We ran DFT-HSE06 on the titanium copper germanide TiCuGe (P4/nmm) and found that its calculated band gap is 0.00 eV. When Rb3SbTe3 (R3m) is calculated with DFT (LDA), the volume is 38.5 Å³/atom. We ran DFT-r2SCAN on cinnabar-phase CdTe (+1% [1-100] uniaxial strain, lateral dimensions fixed) and found that its lowest optical phonon at the zone centre (negative if imaginary) is 19.15 cm⁻¹. When GeSiO4 (Cmmm) (-2% biaxial strain in the (001) plane) is calculated with DFT-HSE06, the calculated band gap is 5.59 eV. We ran DFT-r2SCAN on Rb2TeO3 (P321) (+1.5% isotropic strain within the (0001) plane) and found that its lowest optical phonon at the zone centre (negative if imaginary) is 58.55 cm⁻¹. When the scandium aluminum nitride Sc3AlN4 (Cmmm) (-0.5% isotropic strain within the (001) plane) is calculated with DFT-r2SCAN, the lattice constant a is 6.185 Å, the lattice constant b is 8.807 Å, the lattice constant c is 3.124 Å, the density is 4.252 g/cm³, the mean distance to the nearest neighbour is 2.172 Å and the shortest distance from Sc to its first shell of neighbours is 2.198 Å. When Sc2SiS (R-3m) is calculated with DFT-r2SCAN, the density of states within about 0.2 eV of the Fermi level is 0.256 states/eV per atom and the mean Fermi velocity is 4.927 10⁵ m/s. We ran DFT-PBEsol on the vanadium titanium molybdenum silicide V2TiMoSi4 (Pm) and found that its lowest optical phonon at the zone centre (negative if imaginary) is 178.7 cm⁻¹. When MgLaNi2P2 (P-3m1) is calculated with DFT (LDA), the volume is 15.2 Å³/atom. When K2CdThTe4 (P2/m) is calculated with r2SCAN+D4, the energy of formation is -1.18 eV/atom. We ran MACE-MPA-0 (machine-learned potential) on Co10SiGe (C2/m) and found that its transverse speed of sound in a polycrystal is 3.182 km/s and its elastic Debye temperature is 476.2 K. When Ga4SiGeS2 (I-4) is calculated with DFT (LDA), the calculated band gap is 0.81 eV. We ran r2SCAN+D3(BJ) on the magnesium telluride MgTe (R-3m) (-0.5% isotropic strain within the (0001) plane) (remark: without LO-TO splitting) and found that its top optical phonon is 266 cm-1. We ran DFT-r2SCAN on Sr2FeO2F2 (I4/mmm) (-3.6% [110] uniaxial strain, lateral dimensions fixed) (remark: without LO-TO splitting) and found that its top optical phonon is 550 cm-1. We ran PET-OMat-S (machine-learned potential) on the Zr-Ti-Au compound Zr2TiAu (P4/mmm) and found that its elastic constant C44 is 74.23 GPa, its Poisson's ratio (Hill average) is 0.311, its longitudinal speed of sound in a polycrystal is 4.393 km/s, its transverse speed of sound in a polycrystal is 2.301 km/s and its elastic Debye temperature is 281.8 K. We ran DFT-PBEsol on the strontium calcium oxide SrCa3O4 (Pm-3m) (+1% isotropic strain within the (001) plane) and found that its static permittivity is 22.7. We ran optPBE-vdW on the Mg-Hf-Pt-Zn compound MgHfPtZn (F-43m) (at 15 gigapascals) (remark: without LO-TO splitting) and found that its top optical phonon is 302 cm-1. We ran DFT-PBEsol on the Zr-Ti-Pb-Sn compound Zr2Ti2PbSn (I4mm) and found that its lowest optical phonon at the zone centre (negative if imaginary) is 76.42 cm⁻¹. We ran DFT-PBEsol on Sr2IrRuFe2Ge4 (C222) and found that its energy of mixing from SrRuFeGe2 and SrIrFeGe2 in the I-4m2 structure is 1.333 meV/atom, its Poisson's ratio (Hill average) is 0.263, its longitudinal speed of sound in a polycrystal is 4.513 km/s, its transverse speed of sound in a polycrystal is 2.561 km/s and its elastic Debye temperature is 323.5 K. When Bi2AsN (P4/mmm) (cell parameters taken from Y2AsN) is calculated with TASK, the calculated band gap is 0.00 eV. We ran vdW-DF3-opt2 on the lithium barium calcium antimonide Li2BaCaSb2 (P-3m1) and found that its elastic constant C33 is 60.54 GPa, its elastic constant C44 is 30.71 GPa, its Poisson's ratio (Hill average) is 0.184, its longitudinal speed of sound in a polycrystal is 4.127 km/s, its transverse speed of sound in a polycrystal is 2.569 km/s and its elastic Debye temperature is 279.9 K. We ran r2SCAN+rVV10 on CdGe2Br6 (C2/m) and found that its energy of formation is -0.92 eV/atom. We ran DFT-HSE06 on the Nb-Ni compound NbNi4 (I4/m) and found that its energy of formation is -0.10 eV/atom. When the W-Ni-Cu compound WNi3Cu2 (P4/mmm) is calculated with AM05, the energy of formation is 0.02 eV/atom.